* hexagonal Y10Ga3Te3 (P-62m, No. 189): r²SCAN (remark: metallic, and in good metals electrons carry most of the heat) K/μ 1.62, longitudinal wave speed c_L 4.55 km s⁻¹, shear-wave speed c_s 2.65 km s⁻¹, average sound speed v_avg 2.94 km s⁻¹, Debye temperature θ_D 292 K, minimum lattice contribution to the thermal conductivity 0.61 W m⁻¹ K⁻¹
* tetragonal Pd9Au2In (P4/mmm, No. 123): r²SCAN (remark: metallic, and in good metals electrons carry most of the heat) K/μ 3.86, longitudinal wave speed c_L 4.23 km s⁻¹, shear-wave speed c_s 1.86 km s⁻¹, average sound speed v_avg 2.10 km s⁻¹, Debye temperature θ_D 249 K, minimum lattice contribution to the thermal conductivity 0.71 W m⁻¹ K⁻¹
* defect chalcopyrite ZnIn2Se4: r2SCAN+rVV10 K/μ 1.92, longitudinal wave speed c_L 3.47 km s⁻¹, shear-wave speed c_s 1.93 km s⁻¹, average sound speed v_avg 2.15 km s⁻¹, Debye temperature θ_D 214 K, minimum lattice contribution to the thermal conductivity 0.46 W m⁻¹ K⁻¹
* rhombohedral BiCuF6 (R-3, No. 148): r²SCAN K/μ 0.87, longitudinal wave speed c_L 2.83 km s⁻¹, shear-wave speed c_s 1.91 km s⁻¹, average sound speed v_avg 2.08 km s⁻¹, Debye temperature θ_D 255 K, minimum lattice contribution to the thermal conductivity 0.63 W m⁻¹ K⁻¹
* TiTa3V8 (P3m1): r²SCAN (remark: metallic, and in good metals electrons carry most of the heat) K/μ 5.55, longitudinal wave speed c_L 5.11 km s⁻¹, shear-wave speed c_s 1.95 km s⁻¹, average sound speed v_avg 2.21 km s⁻¹, Debye temperature θ_D 268 K, minimum lattice contribution to the thermal conductivity 0.83 W m⁻¹ K⁻¹
* cubic FeCoRhGa (F-43m, No. 216): r²SCAN (remark: metallic, and in good metals electrons carry most of the heat) K/μ 2.39, longitudinal wave speed c_L 5.81 km s⁻¹, shear-wave speed c_s 3.01 km s⁻¹, average sound speed v_avg 3.37 km s⁻¹, Debye temperature θ_D 432 K, minimum lattice contribution to the thermal conductivity 1.2 W m⁻¹ K⁻¹
* monoclinic LaMoO5 (P21/c, No. 14): r²SCAN K/μ 2.55, longitudinal wave speed c_L 3.97 km s⁻¹, shear-wave speed c_s 2.01 km s⁻¹, average sound speed v_avg 2.26 km s⁻¹, Debye temperature θ_D 265 K, minimum lattice contribution to the thermal conductivity 0.69 W m⁻¹ K⁻¹
* hexagonal Mn4CoZnN2 (P-6m2, No. 187): r²SCAN (remark: metallic, and in good metals electrons carry most of the heat) K/μ 1.41, longitudinal wave speed c_L 5.97 km s⁻¹, shear-wave speed c_s 3.61 km s⁻¹, average sound speed v_avg 3.99 km s⁻¹, Debye temperature θ_D 530 K, minimum lattice contribution to the thermal conductivity 1.5 W m⁻¹ K⁻¹
* cubic TmHg (Pm-3m, No. 221): r²SCAN (remark: metallic, and in good metals electrons carry most of the heat) K/μ 2.46, longitudinal wave speed c_L 3.11 km s⁻¹, shear-wave speed c_s 1.59 km s⁻¹, average sound speed v_avg 1.79 km s⁻¹, Debye temperature θ_D 184 K, minimum lattice contribution to the thermal conductivity 0.42 W m⁻¹ K⁻¹
* monoclinic YAu2Ga3 (C2/m, No. 12): r²SCAN (remark: metallic, and in good metals electrons carry most of the heat) K/μ 3.33, longitudinal wave speed c_L 3.66 km s⁻¹, shear-wave speed c_s 1.70 km s⁻¹, average sound speed v_avg 1.91 km s⁻¹, Debye temperature θ_D 213 K, minimum lattice contribution to the thermal conductivity 0.55 W m⁻¹ K⁻¹
* tetragonal Sc4ZnIn3 (P4/mmm, No. 123): r²SCAN (remark: metallic, and in good metals electrons carry most of the heat) K/μ 1.99, longitudinal wave speed c_L 4.64 km s⁻¹, shear-wave speed c_s 2.55 km s⁻¹, average sound speed v_avg 2.84 km s⁻¹, Debye temperature θ_D 305 K, minimum lattice contribution to the thermal conductivity 0.70 W m⁻¹ K⁻¹
* tetragonal Rh2AgSn2 (P4/mbm, No. 127): r²SCAN (remark: metallic, and in good metals electrons carry most of the heat) K/μ 2.92, longitudinal wave speed c_L 4.58 km s⁻¹, shear-wave speed c_s 2.22 km s⁻¹, average sound speed v_avg 2.49 km s⁻¹, Debye temperature θ_D 285 K, minimum lattice contribution to the thermal conductivity 0.74 W m⁻¹ K⁻¹
* Sc12Co5Ga (Immm): r²SCAN (remark: metallic, and in good metals electrons carry most of the heat) K/μ 1.90, longitudinal wave speed c_L 5.41 km s⁻¹, shear-wave speed c_s 3.01 km s⁻¹, average sound speed v_avg 3.35 km s⁻¹, Debye temperature θ_D 373 K, minimum lattice contribution to the thermal conductivity 0.89 W m⁻¹ K⁻¹
* AlSiAsSe (P3m1): r2SCAN+rVV10 K/μ 1.64, longitudinal wave speed c_L 4.09 km s⁻¹, shear-wave speed c_s 2.37 km s⁻¹, average sound speed v_avg 2.63 km s⁻¹, Debye temperature θ_D 271 K, minimum lattice contribution to the thermal conductivity 0.59 W m⁻¹ K⁻¹
* IrPd2Zn8 (Immm): r²SCAN (remark: metallic, and in good metals electrons carry most of the heat) K/μ 3.54, longitudinal wave speed c_L 4.35 km s⁻¹, shear-wave speed c_s 1.97 km s⁻¹, average sound speed v_avg 2.22 km s⁻¹, Debye temperature θ_D 272 K, minimum lattice contribution to the thermal conductivity 0.78 W m⁻¹ K⁻¹
* ScZr2Ga9 (P4/mmm): r²SCAN (remark: metallic, and in good metals electrons carry most of the heat) K/μ 2.67, longitudinal wave speed c_L 4.58 km s⁻¹, shear-wave speed c_s 2.29 km s⁻¹, average sound speed v_avg 2.57 km s⁻¹, Debye temperature θ_D 297 K, minimum lattice contribution to the thermal conductivity 0.77 W m⁻¹ K⁻¹
* orthorhombic TlClO4 (Pnma, No. 62): r²SCAN K/μ 3.38, longitudinal wave speed c_L 2.40 km s⁻¹, shear-wave speed c_s 1.11 km s⁻¹, average sound speed v_avg 1.25 km s⁻¹, Debye temperature θ_D 145 K, minimum lattice contribution to the thermal conductivity 0.39 W m⁻¹ K⁻¹
* tetragonal Sc2TiZn3 (P4/mmm, No. 123): r²SCAN (remark: metallic, and in good metals electrons carry most of the heat) K/μ 1.72, longitudinal wave speed c_L 5.52 km s⁻¹, shear-wave speed c_s 3.16 km s⁻¹, average sound speed v_avg 3.51 km s⁻¹, Debye temperature θ_D 403 K, minimum lattice contribution to the thermal conductivity 0.98 W m⁻¹ K⁻¹
* tetragonal CaGa2Al6 (P4/mmm, No. 123): r²SCAN (remark: metallic, and in good metals electrons carry most of the heat) K/μ 1.89, longitudinal wave speed c_L 6.08 km s⁻¹, shear-wave speed c_s 3.38 km s⁻¹, average sound speed v_avg 3.77 km s⁻¹, Debye temperature θ_D 428 K, minimum lattice contribution to the thermal conductivity 1.0 W m⁻¹ K⁻¹
* cubic Ba2GaSn6 (Fm-3m, No. 225): r²SCAN (remark: metallic, and in good metals electrons carry most of the heat) K/μ 2.87, longitudinal wave speed c_L 2.63 km s⁻¹, shear-wave speed c_s 1.28 km s⁻¹, average sound speed v_avg 1.44 km s⁻¹, Debye temperature θ_D 136 K, minimum lattice contribution to the thermal conductivity 0.29 W m⁻¹ K⁻¹
* tetragonal Sc2WRu5B2 (P4/mbm, No. 127): r²SCAN (remark: metallic, and in good metals electrons carry most of the heat) K/μ 2.06, longitudinal wave speed c_L 6.49 km s⁻¹, shear-wave speed c_s 3.52 km s⁻¹, average sound speed v_avg 3.93 km s⁻¹, Debye temperature θ_D 493 K, minimum lattice contribution to the thermal conductivity 1.3 W m⁻¹ K⁻¹
* monoclinic BaBi2 (P21/m, No. 11): r2SCAN+rVV10 (remark: metallic, and in good metals electrons carry most of the heat) K/μ 1.70, longitudinal wave speed c_L 2.62 km s⁻¹, shear-wave speed c_s 1.50 km s⁻¹, average sound speed v_avg 1.67 km s⁻¹, Debye temperature θ_D 149 K, minimum lattice contribution to the thermal conductivity 0.28 W m⁻¹ K⁻¹
* hexagonal LaNi3Zn2 (P6/mmm, No. 191): r²SCAN (remark: metallic, and in good metals electrons carry most of the heat) K/μ 2.13, longitudinal wave speed c_L 4.94 km s⁻¹, shear-wave speed c_s 2.66 km s⁻¹, average sound speed v_avg 2.97 km s⁻¹, Debye temperature θ_D 356 K, minimum lattice contribution to the thermal conductivity 0.93 W m⁻¹ K⁻¹
* Ba2Mn3O8 (C2/m): r2SCAN+U K/μ 2.79, longitudinal wave speed c_L 5.80 km s⁻¹, shear-wave speed c_s 2.86 km s⁻¹, average sound speed v_avg 3.21 km s⁻¹, Debye temperature θ_D 400 K, minimum lattice contribution to the thermal conductivity 1.1 W m⁻¹ K⁻¹